GaP(100) (F-43m) deposited on Na3Sb(10-11) (P63/mmc), lattice match 3 by r2SCAN+rVV10 → work of separation (WoS) 0.928 J m⁻², closest atomic contact across the interface 2.60 Å, interface dipole Δ 2.34 eV
BaO2(001) (I4/mmm) deposited on Sc2S3(001) (Fddd) by r2SCAN+rVV10 → work of separation (WoS) 0.618 J m⁻², closest atomic contact across the interface 2.04 Å, interface dipole Δ -1.75 eV
Ag2ZnSiS4(010) (Pc) deposited on Bi2O2Te(101) (I4/mmm) by r2SCAN+rVV10 → work of separation (WoS) 0.532 J m⁻², closest atomic contact across the interface 2.52 Å, interface dipole Δ 1.52 eV
Ba3P2O8(0001) (R-3m) deposited on Bi2Te2Se(0001) (R-3m) by r2SCAN+rVV10 → work of separation (WoS) 0.240 J m⁻², closest atomic contact across the interface 3.50 Å, interface dipole Δ -0.453 eV
Ta(110) (Im-3m) deposited on Bi2MoO6(100) (Pca21) by r2SCAN+rVV10 (remark: this method failed a lab check: work of separation) → work of separation (WoS) 3.49 J m⁻²
Sr2TiO4(001) (I4/mmm) deposited on SnO2(100) (P42/mnm) by r2SCAN+rVV10 → work of separation (WoS) 0.941 J m⁻², closest atomic contact across the interface 1.94 Å, interface dipole Δ -2.43 eV
P4/mmm MnGa(001) on F-43m AlP(100) by r2SCAN+rVV10 (remark: this method failed a lab check: work of separation) → work of separation (WoS) 2.56 J m⁻²
SrO(100) (Fm-3m) deposited on TiPtGe(100) (F-43m) by r2SCAN+rVV10 → work of separation (WoS) 1.28 J m⁻², closest atomic contact across the interface 1.90 Å, interface dipole Δ -3.35 eV
Pnma LaInO3(110) on P-3m1 BaMg2As2(0001) by r2SCAN+rVV10 → work of separation (WoS) 1.42 J m⁻², closest atomic contact across the interface 1.92 Å, interface dipole Δ 0.341 eV
SnS(100) (Pnma) deposited on SrIn2P2(10-10) (P63/mmc) by r2SCAN+rVV10 → work of separation (WoS) 0.396 J m⁻², closest atomic contact across the interface 2.78 Å, interface dipole Δ 0.0720 eV
Os(0001)/TaN-terminated TaN(0001) (ε-TaN structure) interface by r2SCAN+rVV10 → interfacial cleavage energy 3.10 J m⁻², adhesion work (no more than twice the surface energy of the metal) 3.10 J m⁻², Young's contact angle 98.6 deg, interfacial distance 2.03 Å
CaZnF4(001) (I41/a) deposited on AlGa3N4(010) (Cm) [wurtzite (11-20)] by r2SCAN+rVV10 → work of separation (WoS) 2.31 J m⁻², closest atomic contact across the interface 1.76 Å, interface dipole Δ 0.271 eV
NbO(110) (Pm-3m) deposited on HfMo2(110) (Fd-3m) by r2SCAN+rVV10 → work of separation (WoS) 4.02 J m⁻², closest atomic contact across the interface 2.14 Å, work function difference (NbO minus HfMo2) -1.45 eV
La2O2Se(0001) (P-3m1) deposited on CaGa4O7(110) (C2/c) by r2SCAN+rVV10 → work of separation (WoS) 1.59 J m⁻², closest atomic contact across the interface 1.83 Å, interface dipole Δ -0.861 eV
In(001) (I4/mmm) deposited on Ag2SiS3(001) (P21/c) by r2SCAN+rVV10 (remark: this method failed a lab check: work of separation) → work of separation (WoS) 0.613 J m⁻²
Pnma SrZrO3(001) on P-4m2 InGaP2(100) [zincblende (110)] by r2SCAN+rVV10 → work of separation (WoS) 1.28 J m⁻², closest atomic contact across the interface 1.89 Å, interface dipole Δ -1.32 eV
Nb(110) (Im-3m) deposited on Mg3BN3(10-10) (P63/mmc) by r2SCAN+rVV10 (remark: this method failed a lab check: work of separation) → work of separation (WoS) 1.92 J m⁻²
FePt(001) (P4/mmm) deposited on RuP2(101) (Pnnm) by r2SCAN+rVV10 (remark: this method failed a lab check: work of separation) → work of separation (WoS) 4.13 J m⁻²
Fm-3m TiN(100) on P4/nmm TaMoN(001) by r2SCAN+rVV10 → work of separation (WoS) 3.59 J m⁻², closest atomic contact across the interface 2.12 Å, work function difference (TiN minus TaMoN) 0.200 eV
I4/mmm VNi3(101) on P-3m1 Pr2O3(0001) by r2SCAN+rVV10 (remark: this method failed a lab check: work of separation) → work of separation (WoS) 2.30 J m⁻²
SrSiO3(10-1) (C2/c) deposited on Ge2Sb2Te5(0001) (P-3m1) by r2SCAN+rVV10 → work of separation (WoS) 0.295 J m⁻², closest atomic contact across the interface 2.96 Å, interface dipole Δ -0.0537 eV
Pnma BaI2(001) on Fd-3m Ge(111) by r2SCAN+rVV10 → work of separation (WoS) 0.594 J m⁻², closest atomic contact across the interface 2.83 Å, interface dipole Δ -1.00 eV
R3m MoS2(0001) on R3m InSe(0001) by r2SCAN+rVV10 → work of separation (WoS) 0.267 J m⁻², closest atomic contact across the interface 3.40 Å, interface dipole Δ 0.0135 eV
I-42d AgGaTe2(103) on P-6c2 BaTiSi3O9(0001) by r2SCAN+rVV10 → work of separation (WoS) 0.855 J m⁻², closest atomic contact across the interface 1.78 Å, interface dipole Δ 0.533 eV
CoGa3(100) (P42/mnm) deposited on CdSe(110) (F-43m), lattice match 2 by r2SCAN+rVV10 (remark: this method failed a lab check: work of separation) → work of separation (WoS) 1.05 J m⁻²
HoTl(111) (Pm-3m) deposited on W5Si3(101) (I4/mcm) by r2SCAN+rVV10 → work of separation (WoS) 3.38 J m⁻², closest atomic contact across the interface 2.65 Å, work function difference (HoTl minus W5Si3) -1.55 eV
Mo5Si3(110) (I4/mcm) deposited on AgCoO2(0001) (P63/mmc) by r2SCAN+rVV10 (remark: this method failed a lab check: work of separation) → work of separation (WoS) 2.56 J m⁻²
Co2Si(100) (Pnma) deposited on Gd3GaO6(110) (Cmc21) by r2SCAN+rVV10 (remark: this method failed a lab check: work of separation) → work of separation (WoS) 1.89 J m⁻²
BeO(0001)A (P63mc) deposited on LaAlO3(0001) (R-3c) by r2SCAN+rVV10 → work of separation (WoS) 1.87 J m⁻², closest atomic contact across the interface 1.63 Å, interface dipole Δ 0.745 eV
MoN(10-11) (P63mc) deposited on MoB2(10-14) (R-3m) by r2SCAN+rVV10 → work of separation (WoS) 3.74 J m⁻², closest atomic contact across the interface 2.09 Å, work function difference (MoN minus MoB2) -0.909 eV
Pt3Te4(0001) (R-3m) deposited on ScRh3(111) (Pm-3m) by r2SCAN+rVV10 → work of separation (WoS) 2.15 J m⁻², closest atomic contact across the interface 2.48 Å, work function difference (Pt3Te4 minus ScRh3) 0.511 eV
P21/c Co2Al9(101) on Fm-3m Cu(110), fit 3 by r2SCAN+rVV10 → work of separation (WoS) 3.21 J m⁻², closest atomic contact across the interface 2.28 Å, work function difference (Co2Al9 minus Cu) -0.347 eV